First-principles data

compound  system  functional  remark  result
Ce-alloyed polar Pca2₁ HfO$_{2}$ with Ce on 12.5% of cation sites  (001) film at -2% biaxial strain, one quasi-random Hf28Ce4O64 cell, uniform polarization reversal through the tetragonal structure  r2SCAN+rVV10  not checked against measurements  energy barrier to polarisation reversal, ΔE$_{b}$ 61.3 meV per formula unit; energy of the switched state relative to the initial state, with the dopant sites unchanged 5.4 meV per formula unit; ½ΔP on switching, c-axis component 54.0 μC/cm2
polar orthorhombic (Pca21) Hf0.5Zr0.5O2  (101) film at 0% biaxial strain, one quasi-random Hf16Zr16O64 cell, uniform polarization reversal through the tetragonal structure  r2SCAN  not checked against measurements  energy barrier to polarisation reversal, ΔE$_{b}$ 62.5 meV per formula unit; ½ΔP on switching, c-axis component 52.0 μC/cm2
polar orthorhombic (Pca21) ZrO2 with La on 3.12% of the cation sites, Sc on 3.12% of the cation sites and compensating vacancies on 1.56% of the O sites  stress-free, one quasi-random Zr30LaScO63 cell, uniform polarization reversal with oxygen crossing the cation planes, through Pbcm  HSE06 on r2SCAN+rVV10 geometries  not checked against measurements  energy barrier to polarisation reversal, ΔE$_{b}$ 154.6 meV per formula unit
Zn and Ti co-doped wurtzite GaN (16.7% and 16.7% of cation sites, respectively)  (0001) film at -2% biaxial strain, one quasi-random Ga32Zn8Ti8N48 cell, lowest unconstrained path found for polarization reversal in 48 formula units  HSE06 on r2SCAN+rVV10 geometries  not checked against measurements  energy barrier to polarisation reversal, ΔE$_{b}$ 98.4 meV per formula unit
Pca2₁ Hf$_{0.5}$Zr$_{0.5}$O$_{2}$:N (3.12% anion-site substitution, 1.56% of O sites vacant for charge compensation)  (111) film at +2% biaxial strain, one quasi-random Hf16Zr16O61N2 cell, uniform polarization reversal with oxygen crossing the cation planes, through Pbcm  r2SCAN+rVV10  not checked against measurements  energy barrier to polarisation reversal, ΔE$_{b}$ 177.1 meV per formula unit; energy of the switched state relative to the initial state, with the dopant sites unchanged 11.8 meV per formula unit; ½ΔP on switching, c-axis component 70.6 μC/cm2; spontaneous polarization along the film normal 40.2 μC/cm2
wurtzite ZnO containing 25 at.% cadmium relative to total cations  (0001) film at 0% biaxial strain, one quasi-random Zn36Cd12O48 cell, uniform polarization reversal through the layered hexagonal structure  LDA  not checked against measurements  energy barrier to polarisation reversal, ΔE$_{b}$ 241.9 meV per formula unit; energy of the switched state relative to the initial state, with the dopant sites unchanged 0.7 meV per formula unit; ½ΔP on switching, c-axis component 82.0 μC/cm2
Zn and Zr co-doped wurtzite AlN (16.7% and 16.7% of cation sites, respectively)  (0001) film at -2% biaxial strain, one quasi-random Al32Zn8Zr8N48 cell, uniform polarization reversal through the layered hexagonal structure  r2SCAN  not checked against measurements  energy barrier to polarisation reversal, ΔE$_{b}$ 445.3 meV per formula unit; energy of the switched state relative to the initial state, with the dopant sites unchanged -7.7 meV per formula unit; ½ΔP on switching, c-axis component 130.0 μC/cm2
polar orthorhombic (Pca21) HfO2 with Ba on 6.25% of the cation sites and W on 6.25% of the cation sites  stress-free, one quasi-random Hf28Ba2W2O64 cell, uniform polarization reversal through the tetragonal structure  HSE06 on r2SCAN+rVV10 geometries  not checked against measurements  energy barrier to polarisation reversal, ΔE$_{b}$ 15.5 meV per formula unit
polar orthorhombic (Pca21) HfO$_{2}$ with Ho on 6.25% of the cation sites and compensating vacancies on 1.56% of the O sites  stress-free, one quasi-random Hf30Ho2O63 cell, uniform polarization reversal with oxygen crossing the cation planes, through Pbcm  HSE06 on r2SCAN+rVV10 geometries  not checked against measurements  energy barrier to polarisation reversal, ΔE$_{b}$ 192.2 meV per formula unit
polar orthorhombic (Pca21) HfO2 with Nd on 6.25% of the cation sites and compensating vacancies on 1.56% of the O sites  (001) film at 0% biaxial strain, one quasi-random Hf30Nd2O63 cell, uniform polarization reversal with the polar and spacer layers swapping roles  LDA  not checked against measurements  energy barrier to polarisation reversal, ΔE$_{b}$ 58.7 meV per formula unit; energy of the switched state relative to the initial state, with the dopant sites unchanged 25.3 meV per formula unit; ½ΔP on switching, c-axis component 50.7 μC/cm2
wurtzite Al0.75Sc0.25N with Zr on 6.25% of the cation sites and compensating vacancies on 2.08% of the cation sites  (0001) film at -3% biaxial strain, one quasi-random Al32Sc12Zr3N48 cell, lowest unconstrained path found for polarization reversal in 48 formula units  PBEsol  not checked against measurements  energy barrier to polarisation reversal, ΔE$_{b}$ 72.4 meV per formula unit
wurtzite AlN:Zr with 6.25% cation-site substitution and 2.08% of cation sites vacant for charge compensation  (0001) film at 0% biaxial strain, one quasi-random Al44Zr3N48 cell, uniform polarization reversal through the layered hexagonal structure  r2SCAN+rVV10  not checked against measurements  energy barrier to polarisation reversal, ΔE$_{b}$ 329.8 meV per formula unit; energy of the switched state relative to the initial state, with the dopant sites unchanged 0.1 meV per formula unit; ½ΔP on switching, c-axis component 125.7 μC/cm2
polar orthorhombic (Pca21) ZrO2 with La on 6.25% of the cation sites and Nb on 6.25% of the cation sites  (001) film at +2% biaxial strain, one quasi-random Zr28La2Nb2O64 cell, uniform polarization reversal with oxygen crossing the cation planes, through Pbcm  PBEsol  not checked against measurements  energy barrier to polarisation reversal, ΔE$_{b}$ 138.0 meV per formula unit; energy of the switched state relative to the initial state, with the dopant sites unchanged 0.5 meV per formula unit; ½ΔP on switching, c-axis component 72.0 μC/cm2
polar orthorhombic (Pca21) Hf$_{0.5}$Zr$_{0.5}$O$_{2}$ with Sr on 3.12% of the cation sites and compensating vacancies on 1.56% of the O sites  (111) film at -2% biaxial strain, one quasi-random Zr16Hf15SrO63 cell, uniform polarization reversal through the tetragonal structure  r2SCAN+rVV10  not checked against measurements; the tetragonal structure is distorted  energy barrier to polarisation reversal, ΔE$_{b}$ 56.5 meV per formula unit; energy of the switched state relative to the initial state, with the dopant sites unchanged 42.3 meV per formula unit; ½ΔP on switching, c-axis component 52.2 μC/cm2; spontaneous polarization along the film normal 31.1 μC/cm2
polar orthorhombic (Pca21) ZrO2 with Sn on 6.25% of the cation sites  (111) film at +2% biaxial strain, one quasi-random Zr30Sn2O64 cell, uniform polarization reversal with oxygen crossing the cation planes, through Pbcm  HSE06 on r2SCAN+rVV10 geometries  not checked against measurements  energy barrier to polarisation reversal, ΔE$_{b}$ 193.4 meV per formula unit
wurtzite AlN with Si on 6.25% of the cation sites and compensating vacancies on 2.08% of the cation sites  (0001) film at -2% biaxial strain, one quasi-random Al44Si3N48 cell, uniform polarization reversal through the layered hexagonal structure  PBEsol  not checked against measurements  energy barrier to polarisation reversal, ΔE$_{b}$ 518.9 meV per formula unit; energy of the switched state relative to the initial state, with the dopant sites unchanged -0.2 meV per formula unit; ½ΔP on switching, c-axis component 145.5 μC/cm2
Y- and Mo-codoped o-HfO$_{2}$ (Pca2₁), Y at 6.25% and Mo at 3.12% of the cation sublattice  stress-free, one quasi-random Hf29Y2MoO64 cell, uniform polarization reversal through the tetragonal structure  r2SCAN+rVV10  not checked against measurements  energy barrier to polarisation reversal, ΔE$_{b}$ 59.5 meV per formula unit; energy of the switched state relative to the initial state, with the dopant sites unchanged -6.7 meV per formula unit; ½ΔP on switching, c-axis component 53.2 μC/cm2
polar orthorhombic (Pca21) HfO$_{2}$ with Gd on 6.25% of the cation sites and compensating vacancies on 1.56% of the O sites  (111) film at -2% biaxial strain, one quasi-random Hf30Gd2O63 cell, uniform polarization reversal with oxygen crossing the cation planes, through Pbcm  HSE06 on r2SCAN+rVV10 geometries  not checked against measurements  energy barrier to polarisation reversal, ΔE$_{b}$ 171.8 meV per formula unit
Na and Ga co-doped wurtzite ZnO (4.17% and 4.17% of cation sites, respectively)  stress-free, one quasi-random Zn44Na2Ga2O48 cell, lowest unconstrained path found for polarization reversal in 48 formula units  r2SCAN  not checked against measurements  energy barrier to polarisation reversal, ΔE$_{b}$ 54.5 meV per formula unit
polar orthorhombic (Pca21) ZrO$_{2}$ with Ba on 6.25% of the cation sites and compensating vacancies on 3.12% of the O sites  (111) film at -2% biaxial strain, one quasi-random Zr30Ba2O62 cell, uniform polarization reversal with oxygen crossing the cation planes, through Pbcm  r2SCAN  not checked against measurements  energy barrier to polarisation reversal, ΔE$_{b}$ 106.4 meV per formula unit; energy of the switched state relative to the initial state, with the dopant sites unchanged -2.9 meV per formula unit; ½ΔP on switching, c-axis component 59.7 μC/cm2